First-principles data

| Formula | Space group | System | Theory | Remark | Result |
|---|---|---|---|---|---|
| SnS<sub>2</sub> (tin(IV) sulfide) | Fd-3m | - | PBEsol+D3(BJ) | - | hole effective mass m<sub>h</sub>* harmonically averaged over directions 0.710 m0 |
| Mg<sub>3</sub>Al<sub>2</sub>P<sub>4</sub> | C2/c | - | GGA-PBEsol | - | hole effective mass m<sub>h</sub>* harmonically averaged over directions 0.418 m0; G<sub>Hill</sub> 29.64 GPa; Hill-averaged Young's modulus 76.42 GPa; ν<sub>VRH</sub> 0.289; aggregate compressional wave velocity V<sub>P</sub> 6.498 km/s |
| C<sub>6</sub>H<sub>5</sub>BrN<sub>2</sub> | P-1 | at p = 4 GPa | DFT-LDA | doubtful | hole effective mass m<sub>h</sub>* harmonically averaged over directions 4.849 m0 |
| Pb<sub>3</sub>Cd<sub>2</sub>S<sub>5</sub> | R3m | - | r2SCAN+rVV10 | - | hole effective mass m<sub>h</sub>* harmonically averaged over directions 0.872 m0 |
| MgZn<sub>5</sub>Se<sub>2</sub>Te<sub>4</sub> | P3m1 | under biaxial strain of -1.2% in the (0001) plane | GGA-PBEsol | - | hole effective mass m<sub>h</sub>* harmonically averaged over directions 0.286 m0; elastic strain energy 2.613 meV per atom; half-trace of the in-plane stress tensor (compression negative) -1.248 GPa |
| Zn<sub>2</sub>PN<sub>3</sub> | Cmc2<sub>1</sub> | uniaxially strained by +2.4% along [100] | GLLB-SC | doubtful | hole effective mass m<sub>h</sub>* harmonically averaged over directions 0.944 m0 |
| Si3C4 | C2/m | - | GGA-PBEsol | - | hole effective mass m<sub>h</sub>* harmonically averaged over directions 0.447 m0 |
| Be<sub>2</sub>Zn<sub>2</sub>TeS<sub>3</sub> | Cm | - | HSE | doubtful | hole effective mass m<sub>h</sub>* harmonically averaged over directions 0.362 m0 |
| hexagonal Ge<sub>2</sub>Bi<sub>2</sub>Te<sub>5</sub> | P-3m1 | (0001)-plane biaxial strain: -2.4%, cell clamped out of plane | r2SCAN+rVV10 | - | hole effective mass m<sub>h</sub>* harmonically averaged over directions 0.075 m0; elastic strain energy 12.43 meV per atom; half-trace of the in-plane stress tensor (compression negative) -2.717 GPa |
| Hg<sub>6</sub>TeS<sub>3</sub>Se<sub>2</sub> | - | freestanding sheet, biaxially strained in plane by +2.4% | GGA-PBEsol | - | hole effective mass m<sub>h</sub>* harmonically averaged over directions 0.253 m0; elastic strain energy 3.982 meV per atom; mean in-plane 2D stress (positive = tensile) 0.909 N/m |
| C<sub>22</sub>H<sub>10</sub>Cl<sub>4</sub>N<sub>2</sub> | P-1 | at p = 6 GPa | optB88-vdW | doubtful | hole effective mass m<sub>h</sub>* harmonically averaged over directions 1.433 m0 |
| BaTiO3 | Amm2 | +1.8% shear strain between [001] and [010] | r²SCAN | doubtful | hole effective mass m<sub>h</sub>* harmonically averaged over directions 1.282 m0 |
| Pb<sub>2</sub>CdSnSe<sub>4</sub> | R3m | - | MS-B86bl | - | hole effective mass m<sub>h</sub>* harmonically averaged over directions 0.269 m0 |
| Mg<sub>2</sub>Sn<sub>3</sub>ZnO<sub>6</sub> | Pm | - | r2SCAN+rVV10 | doubtful | hole effective mass m<sub>h</sub>* harmonically averaged over directions 2.405 m0 |
| CdI2-type YbI2 | P-3m1 | - | DFT-LDA | doubtful | hole effective mass m<sub>h</sub>* harmonically averaged over directions 5.229 m0 |
| Mg<sub>2</sub>Cu<sub>4</sub>SiGeS<sub>6</sub>Se<sub>2</sub> | Cm | - | r²SCAN | - | hole effective mass m<sub>h</sub>* harmonically averaged over directions 0.578 m0 |
| hexagonal strontium nickelate | - | uniaxially strained by +1.5% along [1-100] | r2SCAN+rVV10 | doubtful | hole effective mass m<sub>h</sub>* harmonically averaged over directions 3.703 m0 |
| Sn<sub>2</sub>SeTe | Cm | using the Pb<sub>2</sub>SeTe cell parameters | rev-vdW-DF2 | - | hole effective mass m<sub>h</sub>* harmonically averaged over directions 0.220 m0; median of the energy distribution of optical transitions 2.081 eV |
| CH<sub>2</sub>ClI | Pna2<sub>1</sub> | under biaxial strain of +1% in the (001) plane | rVV10 | - | hole effective mass m<sub>h</sub>* harmonically averaged over directions 2.780 m0; elastic strain energy 0.140 meV per atom; half-trace of the in-plane stress tensor (compression negative) 0.124 GPa |
| Zn<sub>2</sub>Hf<sub>2</sub>GeO<sub>8</sub> | C2/m | - | r²SCAN | doubtful | hole effective mass m<sub>h</sub>* harmonically averaged over directions 2.462 m0 |
| NaLi<sub>2</sub>Rh<sub>3</sub>O<sub>6</sub> | R-3 | - | TPSS | - | hole effective mass m<sub>h</sub>* harmonically averaged over directions 2.491 m0 |
| N (nitrogen) | Immm | at p = 4.5 GPa | r2SCAN+D3(BJ) | doubtful | hole effective mass m<sub>h</sub>* harmonically averaged over directions 3.008 m0 |
| InGaO3 | Cmc21 | +2% biaxial strain in the (010) plane, other dimensions held | r2SCAN+D3(BJ) | - | hole effective mass m<sub>h</sub>* harmonically averaged over directions 1.597 m0; elastic strain energy 8.645 meV per atom; half-trace of the in-plane stress tensor (compression negative) 5.881 GPa |
| KIn<sub>2</sub>GaI<sub>4</sub> | P2/m | - | GAM | doubtful | hole effective mass m<sub>h</sub>* harmonically averaged over directions 0.420 m0 |